Calculations on an O atom (bonded to 3 In; to 4 In without the defect; 2.84 Å from the defect) at an O vacancy holding one H (charge -1; as H on metal; the missing O was bonded to 3 In; nearest metals In at 1.8 Å, In at 1.9 Å, In at 2.2 Å, In at 3.5 Å and In at 3.5 Å) in amorphous In₂O₃ with r2SCAN meta-GGA (remark: not checked against measurements; a learned potential made the glass; it may ionize in a larger cell; metals trap two of the electrons, and in HSE06 such forms are almost never as stable as charge +1; without the cell's charged background, about 0.2 eV higher per unit of positive charge; with the core hole its sign may differ) yield an initial-state O 1s binding-energy shift (relative to its element's mean in the defect-free film) of 0.02 eV and an initial-state O 1s binding-energy shift (relative to the same atom without the defect) of -0.06 eV.
Calculations on polar orthorhombic (Pca21) HfO2 with Ba on 3.12% of the cation sites and compensating vacancies on 1.56% of the O sites ((001) film at +3% biaxial strain, one quasi-random Hf31BaO63 cell, lowest unconstrained path found for polarization reversal in 32 formula units) with HSE06 on r2SCAN+rVV10 geometries yield a calculated band gap (at the transition state) of 5.23 eV.
Calculations on the Zn(Si) defect in β-silicon nitride (space group P6₃/m) (net spin 2 μB at charge 0 and 1 μB at charge -1) with DD-r2SCAN (remark: from an extrapolated curve; such values missed their lab check) yield a relaxation energy (charge 0, from the geometry of charge -1) of 0.72 eV and a Huang Rhys factor (charge 0, from the geometry of charge -1) of 11.
Calculations on a shorted ferroelectric capacitor with P4mm PbTiO₃(001) meeting the terminal Ir plane of IrAl(001) at both interfaces (16 cation planes thick, ending in TiO2 below and PbO above, CsCl-type IrAl strained to fit the film, abrupt single-domain model, polarized away from the top interface, at the interface that the polarization points away from) with r2SCAN+rVV10 (remark: not checked against measurements; the electrode is strained by up to 8.3%) yield an areal density of contacts from the film's O to the electrode's Ir of 6.6 per nm², a shortest length of contacts from the film's O to the electrode's Ir of 1.98 Å, a mean length of contacts from the film's O to the electrode's Ir of 1.98 Å, an areal density of contacts from the film's Pb to the electrode's Ir of 6.6 per nm², a shortest length of contacts from the film's Pb to the electrode's Ir of 2.68 Å and a mean length of contacts from the film's Pb to the electrode's Ir of 2.68 Å.
With DD-r2SCAN + one-dimensional multiphonon theory with HSE06 coupling, we obtain for the V(Si) defect in 4H-silicon carbide (on the hexagonal site of Si, net spin 2 μB at charge 0 and 3 μB at charge -1, in a metastable form at charge 0) (remark: may be a broken-symmetry spin state; other routes probably dominate; such values missed their lab check badly, and real capture can be far faster) a direct multiphonon capture cross-section at 300 K (hole capture at charge -1) of 1.4e-20 cm².
Calculations on H₂O* dissociation to OH* + H* on the CoSi(100) surface exposing both Co and Si with rev-vdW-DF2 (remark: this method missed its lab check) yield an activation barrier from the adsorbed reactant of 0.86 eV and an energy of the transition state relative to the gas-phase reactant of 0.18 eV.
With ωB97M-V//r2SCAN+rVV10, we obtain for the etch step (*Ge)2(*GeH)SiF + HF(g) → (*Ge)(*GeH)SiF2 + *GeH (HF breaking the Si-Ge back bond; Ge in place of three of the site's Si neighbours) on dimer-reconstructed Si(100)-(2×1) surface with each dimer atom capped by one H (1.18 nm² cell) (remark: not checked against measurements) an adsorption energy before reaction (negative if bound) of -0.36 eV and a reaction energy (from the separated reactants to the product) of -0.73 eV.
With DD-PBE0, we obtain for nitrogen incorporated in place of oxygen in an amorphous oxide of In, Ga and Zn in the atomic ratio 3:1:2 (mean over sites) (remark: a learned potential made the glass; not checked against measurements, and a related check on crystals missed; the sites that gave a value needn't be typical) a reaction energy of filling the O vacancy (negative if favourable) (from ½N2, charge 0 when empty and -1 when filled, Fermi level at the conduction band minimum) of 0.70 eV and a reaction energy of filling the O vacancy (negative if favourable) (from ½N2, charge +2 when empty and -1 when filled, Fermi level at the conduction band minimum) of 0.07 eV.
Calculations on zinc oxide (ZnO) with optB88-vdW//rev-vdW-DF2 (remark: not checked against measurements; has imaginary modes) yield a harmonic free energy of formation at 200 °C (from solid Zn and O2 gas at 1 bar) of -1.371 eV/atom, a harmonic free energy of formation at 300 °C (from solid Zn and O2 gas at 1 bar) of -1.321 eV/atom and a harmonic free energy of formation at 400 °C (from solid Zn and O2 gas at 1 bar) of -1.271 eV/atom.
Calculations on the Moᵢ defect in monoclinic hafnia (net spin 1 μB at charge +1 and 0 μB at charge 0) with HISS (remark: the spin is unsure) yield a mass-weighted displacement ΔQ between the charge states (+1/0) of 2.49 amu^½ Å and a largest displacement of an atom between the charge states (+1/0) of 0.13 Å.
With rev-vdW-DF2, we obtain for an ordered monolayer of the carboxylic acid C5H10O2 (R-COOH → RCOO* + ½ H2, R = butyl) on bare Mo(110) (3.58 molecules per nm², 1 per cell) (remark: a carboxylate has bent over, and binds through its carbon too) a number of gauche bonds in the tails of 0 per cell, a mean number of bonds to the surface of 6 per molecule, a mean bond length from the molecule's O to the surface's Mo of 2.17 Å and a mean bond length from the molecule's C to the surface's Mo of 2.40 Å.
Calculations on an O atom (bonded to 3 In and 1 Zn; 3.35 Å from the defect) at interstitial H (charge -1; as a hydroxyl; nearest metals Ga at 2.4 Å, In at 2.6 Å, Ga at 2.7 Å, Zn at 2.8 Å and In at 3.3 Å) in amorphous InGaZnO₄ with r2SCAN meta-GGA (remark: such values missed their lab check; a learned potential made the glass; it may ionize in a larger cell; metals trap two of the electrons, and in HSE06 such forms are almost never as stable as charge +1) yield a quadrupole coupling C_Q of ¹⁷O of 3.77 MHz and a field-gradient asymmetry η of 0.71.
With PBE0-D3(BJ)//ωB97X-D3(BJ), we obtain for the gas-phase dissociative ionization e⁻ + EtC≡CEt → CH3CH2CCCH2CH2 + H⁺ + 2 e⁻ (parent molecule: 3-hexyne) a thermochemical threshold energy at 0 K of 17.81 eV.
Calculations on cobalt disilicide (CoSi₂) (space group Fm3̄m) (fluorite-type structure, in shear on (001) along [110], other stresses relaxed) with r2SCAN meta-GGA yield a volume change (at 1.4% shear strain) of 0.0 %, a volume change (at 3.5% shear strain) of 0.0 %, a volume change (at 7% shear strain) of 0.1 % and a volume change (at 10.5% shear strain) of 0.3 %.
Calculations on the reaction Mo(PhEt)2 → C16H19Mo* + H* (by C-H scission; Mo(PhEt)2 = bis(ethylbenzene)molybdenum) at a full inhibitor layer of butanal (bound by butanal → C4H7O* + ½ H2; 4.0 per nm²), less one molecule per cell, on bare W(110) (1.48 nm² cell) with r2SCAN+rVV10 yield a Bader charge of the reacting C atom at the transition state of -0.23 e and a Bader charge of the reacting H atom at the transition state of -0.18 e.
With TASK on r2SCAN geometries, we obtain for bulk InP (F-43m) in which 3.7% of the indium sites are occupied by cadmium (impurity density 7.3×10²⁰ cm⁻³) (periodic array of neutral dopants, at the undoped r2SCAN+rVV10 lattice, no spin-orbit coupling) (remark: not checked against measurements) a shift of the valence band edge on doping (aligned at the host's cores) of 0.106 eV, a spectral weight kept by the valence band edge of 94 %, a share of the valence band edge on Cd of 3.2 %, a shift of the conduction band edge on doping (aligned at the host's cores) of 0.062 eV, a spectral weight kept by the conduction band edge of 97 % and a share of the conduction band edge on Cd of 0.5 %.
With r2SCAN meta-GGA, we obtain for tantalum (Ta) (space group Im3̄m) (in tension along [210], other stresses relaxed) a transverse strain (along [001], at 1% tensile strain) of -0.4 %, a transverse strain (along [001], at 2.5% tensile strain) of -1.0 %, a transverse strain (along [001], at 5% tensile strain) of -2.0 %, a transverse strain (along [001], at 7.5% tensile strain) of -3.1 %, a transverse strain (along [001], at 10% tensile strain) of -5.3 % and a transverse strain (along [001], at 12.5% tensile strain) of -7.0 %.
Calculations on Ca on Al's site at the intrinsic stacking fault on (111) in aluminum antimonide (AlSb) (space group F4̄3m) (charge -1, relative to its site in the bulk on the polar fault's lower-energy side) with PBEsol on rescaled r2SCAN geometries (VASP) (remark: not checked against measurements; uncertain by about 0.005 eV from the potential step across the fault) yield a site energy (0.5 Å from the fault's middle towards the cation face, in hexagonal stacking) of -0.112 eV and a site energy (3.1 Å from the fault's middle towards the anion face, in hexagonal stacking) of -0.042 eV.
With HSE06 ΔSCF on r2SCAN geometries, we obtain for an In atom (neighbours O at 2.11, 2.15, 2.17, 2.23, 2.36 and 2.47 Å; nearest metal Ga at 3.12 Å) in amorphous 2:1:1 indium-gallium-zinc oxide (defect-free, quenched sample 3) (remark: not checked against measurements; a learned potential made the glass) a core-level In 3d binding-energy shift (relative to its element's mean in the defect-free film) of 0.22 eV.
With r2SCAN on r2SCAN+rVV10 geometries, we obtain for one NO molecule in amorphous hydrogenated silicon with 10 at.% hydrogen content (simulated as H₁₂Si₁₀₈) (at one cell's bottleneck, centred 1.35 Å from the nearest atom of the undisturbed glass, closest contact O to H 2.09 Å) (remark: not checked against measurements; a learned potential made the glass; the search can miss sites where the gas takes an electron or reacts; for the intact gas, which may also react with the glass; the gas reacts beyond the saddle) a barrier to permeation (highest point of the easiest path through the glass, relative to the free gas) of 1.45 eV and a barrier to diffusion (highest point of the easiest path through the glass, relative to the lowest site) of 1.34 eV.
Calculations on the initial uptake of MoCl5 after the inhibitor (dimethylamino)trimethylsilane (100 Pa; a layer with a one-molecule gap in each cell wherever it stays) on amorphous WO3 with 4.1 OH per nm² (a model of tungsten's native oxide) versus amorphous SiO2 with 4.1 OH per nm² (precursor at 10 Pa) with transition-state theory on HSE06-D3(BJ)//r2SCAN+rVV10 (no better than guessing on published processes) (remark: r2SCAN+rVV10 missed its lab check on sticking probabilities; first steps on ideal surfaces, not a film's selectivity; one patch of a glass that a learned potential made; the limits are for a further step that takes 1 s or no time; the slab has a lower form; this approach missed its lab check on selectivity; uptake on oxidised W is rough) yield a lower limit of log10 of the uptake rate on oxidised W over that on SiO2 (250 °C) of -1.9 and a upper limit of log10 of the uptake rate on oxidised W over that on SiO2 (250 °C) of 6.4.
With HSE06 on r2SCAN geometries, we obtain for a Zn atom (bonded to 4 O; 3.18 Å from the defect) at interstitial H (charge -1; as a hydroxyl; nearest metals Zn at 2.5 Å, In at 2.6 Å, Zn at 2.6 Å, Zn at 2.9 Å and Zn at 3.0 Å) in amorphous 1:1:2 indium-gallium-zinc oxide (remark: such values missed their lab check; a learned potential made the glass; it may ionize in a larger cell; metals trap two of the electrons, and in HSE06 such forms are almost never as stable as charge +1; includes a lasting rearrangement of the glass; the sign means little, as η is near 1) a quadrupole coupling C_Q of ⁶⁷Zn of -16.4 MHz.
Calculations on gaseous SnF3I (name: trifluoroiodotin) with ωB97X-D3(BJ) yield a zero-point energy of 0.185 eV, a lowest harmonic wavenumber of 102 cm-1 and a highest harmonic wavenumber of 669 cm-1.
With ωB97X-D3(BJ), we obtain for the prereactive complex in the gas-phase abstraction reaction of H atoms with ZrF₄ forming ZrF₃ and HF (doublet) an entropy at 298 K and 1 bar relative to the separated reactants of -36.7 J/(mol K), a total Hirshfeld charge on the first reactant's atoms of 0.00 e and a net spin population on the first reactant's atoms of 0.01.